Calculated properties

Task: estimate the HSE06 on r2SCAN geometries result for an O atom (bonded to 2 In and 1 Ga; 2.57 Å from the defect) at interstitial H (charge -1; as H on metal; nearest metals Ga at 1.6 Å, In at 2.3 Å, Ga at 3.0 Å, In at 3.1 Å and Ga at 3.2 Å) in amorphous In-Ga mixed oxide with a molar In-to-Ga ratio of 1:5 (remark: such values missed their lab check; a learned potential made the glass; usually not the lowest form at this charge).
Answer: electric quadrupole coupling constant C_Q of the O-17 nucleus 6.11 MHz

Task: estimate the HSE06 on r2SCAN geometries result for an O atom (bonded to 2 In and 2 Zn; 3.84 Å from the defect) at an O vacancy (charge +2; the missing O was bonded to 2 In and 2 Zn; nearest metals Zn at 2.1 Å, In at 2.2 Å, In at 2.3 Å, Zn at 2.4 Å and Zn at 3.2 Å) in amorphous indium gallium zinc oxide with an atomic ratio of In:Ga:Zn = 5:1:6 (remark: such values missed their lab check; a learned potential made the glass).
Answer: electric quadrupole coupling constant C_Q of the O-17 nucleus 3.02 MHz

Q: What does r2SCAN give for an O atom (bonded to 1 In, 2 Ga and 1 Zn; 3.92 Å from the defect) at interstitial H (charge +1; as a hydroxyl; nearest metals Zn at 2.5 Å, Zn at 2.6 Å, In at 2.8 Å, In at 2.8 Å and In at 3.2 Å) in amorphous In-Ga-Zn oxide (In:Ga:Zn = 2:1:2) (remark: such values missed their lab check; a learned potential made the glass; includes a lasting rearrangement of the glass)?
A: The electric quadrupole coupling constant C_Q of the O-17 nucleus is 2.14 MHz and the EFG asymmetry parameter η is 0.84.

Task: estimate the LAK on r2SCAN geometries result for an O atom (bonded to 3 In and 1 Zn; 2.70 Å from the defect) at an O vacancy holding one H (charge -1; as H on metal; the missing O was bonded to 3 In and 1 Zn; nearest metals Zn at 2.1 Å, In at 2.3 Å, In at 2.5 Å, In at 2.5 Å and In at 2.8 Å) in low-density amorphous InGaZnO4 (5.53 g/cm³) (remark: such values missed their lab check; a learned potential made the glass; it may ionize in a larger cell; metals trap two of the electrons, and in HSE06 such forms are almost never as stable as charge +1).
Answer: electric quadrupole coupling constant C_Q of the O-17 nucleus -2.61 MHz

Q: What does HSE06 on r2SCAN geometries give for an O atom (bonded to 4 In; 2.86 Å from the defect) at an O vacancy holding one H (charge -1; as H on metal; the missing O was bonded to 2 In, 1 Ga and 1 Zn; nearest metals Zn at 2.0 Å, Ga at 2.1 Å, In at 2.3 Å, In at 2.5 Å and In at 3.2 Å) in amorphous indium gallium zinc oxide with an atomic ratio of In:Ga:Zn = 3:1:1 (remark: such values missed their lab check; a learned potential made the glass; it may ionize in a larger cell; metals trap two of the electrons, and in HSE06 such forms are almost never as stable as charge +1)?
A: The electric quadrupole coupling constant C_Q of the O-17 nucleus is 1.80 MHz.

Task: estimate the r2SCAN with semicore states result for an O atom (bonded to 3 In at 2.02 to 2.12 Å) in amorphous indium gallium zinc oxide with an atomic ratio of In:Ga:Zn = 10:1:1 (pristine, quenched model 7) (remark: such values missed their lab check; a learned potential made the glass).
Answer: electric quadrupole coupling constant C_Q of the O-17 nucleus 5.20 MHz

Q: What does r2SCAN give for an O atom (bonded to 3 In and 1 Zn; 2.95 Å from the defect) at an O vacancy (charge 0; the missing O was bonded to 3 In and 1 Zn; nearest metals In at 1.6 Å, In at 2.1 Å, In at 2.4 Å, Zn at 2.7 Å and In at 3.7 Å) in amorphous In-Zn mixed oxide with a molar In-to-Zn ratio of 2:1 (remark: such values missed their lab check; a learned potential made the glass; it may ionize in a larger cell)?
A: The electric quadrupole coupling constant C_Q of the O-17 nucleus is -1.29 MHz and the EFG asymmetry parameter η is 0.62.

Task: estimate the r2SCAN result for an O atom (bonded to 3 Ga; to 2 Ga without the defect; 3.53 Å from the defect) at an O vacancy with one H 2.5 Å away (charge +1; as H on metal; the missing O was bonded to 3 Ga; the metals nearest to the vacant site are Ga at 1.8 Å, Ga at 2.2 Å, Ga at 2.3 Å, Zn at 2.8 Å and Ga at 3.1 Å) in amorphous indium gallium zinc oxide with an atomic ratio of In:Ga:Zn = 1:4:1 (remark: such values missed their lab check; a learned potential made the glass).
Answer: electric quadrupole coupling constant C_Q of the O-17 nucleus -5.51 MHz and EFG asymmetry parameter η 0.76

Task: estimate the HSE06 on r2SCAN geometries result for an O atom (bonded to 3 Ga; 3.64 Å from the defect) at interstitial H (charge -1; as H on metal; nearest metals Ga at 1.7 Å, Ga at 1.8 Å, Ga at 2.6 Å, Ga at 2.9 Å and Ga at 3.2 Å) in Ga2O3 (amorphous) (remark: such values missed their lab check; a learned potential made the glass; usually not the lowest form at this charge).
Answer: electric quadrupole coupling constant C_Q of the O-17 nucleus 3.46 MHz

Q: What does LAK on r2SCAN geometries give for an O atom (bonded to 1 In, 2 Ga and 1 Zn; 3.69 Å from the defect) at an O vacancy (charge 0; the missing O was bonded to 2 Ga and 1 Zn; nearest metals Ga at 1.6 Å, Ga at 1.9 Å, Zn at 2.6 Å, Ga at 3.0 Å and Ga at 3.1 Å) in amorphous indium gallium zinc oxide with an atomic ratio of In:Ga:Zn = 1:2:1 (remark: such values missed their lab check; a learned potential made the glass)?
A: The electric quadrupole coupling constant C_Q of the O-17 nucleus is 1.22 MHz.

Task: estimate the HSE06 on r2SCAN geometries result for an O atom (bonded to 2 In and 2 Zn; 3.53 Å from the defect) at interstitial H (charge +1; as a hydroxyl; nearest metals Zn at 2.3 Å, Zn at 2.4 Å, Zn at 2.5 Å, Zn at 2.8 Å and In at 3.3 Å) in amorphous In-Zn mixed oxide with a molar In-to-Zn ratio of 1:3 (remark: such values missed their lab check; a learned potential made the glass; includes a lasting rearrangement of the glass).
Answer: electric quadrupole coupling constant C_Q of the O-17 nucleus 3.00 MHz

Q: What does r2SCAN give for an O atom (bonded to 3 In and 1 Ga; 2.91 Å from the defect) (the lower in coupling of 2 such) at an O vacancy holding one H (charge +1; as H on metal; the missing O was bonded to 4 In; nearest metals In at 2.2 Å, In at 2.4 Å, In at 2.6 Å, In at 2.7 Å and Ga at 2.9 Å) in amorphous In-Ga oxide (In:Ga = 3:1) (remark: such values missed their lab check; a learned potential made the glass; the sign means little, as η is near 1)?
A: The electric quadrupole coupling constant C_Q of the O-17 nucleus is -3.04 MHz and the EFG asymmetry parameter η is 0.95.

Task: estimate the r2SCAN result for an O atom (bonded to 1 In and 2 Ga; 2.96 Å from the defect) at an O vacancy holding two H (charge +2; as one H on metal and a hydroxyl; the missing O was bonded to 2 In and 1 Ga; nearest metals Ga at 1.9 Å, In at 2.3 Å, In at 2.4 Å, In at 3.4 Å and Ga at 3.5 Å) in amorphous In-Ga oxide (In:Ga = 1:2) (remark: such values missed their lab check; a learned potential made the glass; includes a lasting rearrangement of the glass).
Answer: electric quadrupole coupling constant C_Q of the O-17 nucleus 5.65 MHz and EFG asymmetry parameter η 0.28

Q: What does LAK on r2SCAN geometries give for an O atom (bonded to 1 Ga and 2 Zn at 1.81 to 1.92 Å) in amorphous Ga-Zn oxide (Ga:Zn = 1:2) (defect-free, quenched sample 6) (remark: such values missed their lab check; a learned potential made the glass)?
A: The electric quadrupole coupling constant C_Q of the O-17 nucleus is 5.24 MHz.

Task: estimate the r2SCAN result for an O atom (bonded to 3 In and 1 Ga; 2.30 Å from the defect) at an O vacancy (charge 0; the missing O was bonded to 2 In and 1 Ga; nearest metals In at 1.7 Å, In at 1.9 Å, Ga at 2.0 Å, In at 3.6 Å and In at 3.8 Å) in amorphous In-Ga mixed oxide with a molar In-to-Ga ratio of 2:1 (remark: such values missed their lab check; a learned potential made the glass).
Answer: electric quadrupole coupling constant C_Q of the O-17 nucleus -2.76 MHz and EFG asymmetry parameter η 0.65

Task: estimate the r2SCAN result for an O atom (bonded to 2 In and 1 Ga; 2.78 Å from the defect) at an O vacancy (charge 0; the missing O was bonded to 3 In and 1 Ga; nearest metals Ga at 1.6 Å, In at 2.1 Å, In at 2.3 Å, In at 2.6 Å and In at 3.2 Å) in amorphous In-Ga mixed oxide with a molar In-to-Ga ratio of 1:1 (remark: such values missed their lab check; a learned potential made the glass).
Answer: electric quadrupole coupling constant C_Q of the O-17 nucleus 5.47 MHz and EFG asymmetry parameter η 0.52